r2SCAN gives Ti8Sn2Sb [C2/m] a mean Bader basin volume (Ti) of 14.8 Å³, a mean Bader basin volume (Sn) of 27.7 Å³ and a mean Bader basin volume (Sb) of 27.7 Å³.

r²SCAN+rVV10 predicts that rhombohedral Mg1 S8 Sr3 Y3 [No. 166] has an electrons per atom (filled shells, Y 4d) of 1.9, an electrons per atom (filled shells, S 3p) of 5.1 and a band centre from the Fermi level (filled shells, S 3p) of -4.20 eV.

r2SCAN gives tetragonal Gd1 Pt1 Si1 [No. 109] a states at the Fermi level of 0.52 per eV per atom.

r2SCAN predicts that monoclinic Au3 In1 Mg1 [No. 11] has an interband ε2 (0.5 eV) of 79, an interband ε2 (0.75 eV) of 49, an interband ε2 (1 eV) of 35, an interband ε2 (1.25 eV) of 33, an interband ε2 (1.5 eV) of 30 and an interband ε2 (2 eV) of 16.

r2SCAN gives tetragonal Ce2 Ge1 Ir4 Si3 [No. 115] a mean Bader charge (Ce) of 1.63 e, a mean Bader charge (Ir) of -1.59 e, a mean Bader charge (Ge) of 0.32 e and a mean Bader charge (Si) of 0.93 e.

r²SCAN+rVV10 predicts that triclinic C$_{16}$H$_{17}$NO$_5$ [No. 2] has a distance to the next valence band of 0.01 eV.

r²SCAN+U predicts that rhombohedral Bi1 Fe2 Mg1 O6 [No. 146] has an energy of formation of -1.75 eV/atom.

r²SCAN+rVV10 gives tetragonal Au3 Ba2 Cu1 Sb4 [No. 115] a mean Bader charge (Ba) of 1.33 e, a mean Bader charge (Cu) of -0.01 e, a mean Bader charge (Au) of -0.78 e and a mean Bader charge (Sb) of -0.08 e.

r2SCAN predicts that triclinic O7 Pd1 Rb4 Si2 [No. 2] has a field gradient Vzz (Si) of -3.94 ×10²¹ V/m² and a field gradient's asymmetry (Si) of 0.38.

r2SCAN predicts that orthorhombic Hf1 P1 Ta1 [No. 62] has a states at the Fermi level of 0.45 per eV per atom.

r2SCAN gives Sr3Ca2Rh2 [C2/m] a permittivity at 633 nm (ε1) of -4.3 and a permittivity at 633 nm (ε2) of 13.

r2SCAN predicts that SrRuIrSi2 [I-4m2] has a mean Bader charge (Sr) of 1.40 e, a mean Bader charge (Ru) of -0.86 e, a mean Bader charge (Ir) of -1.71 e and a mean Bader charge (Si) of 0.59 e.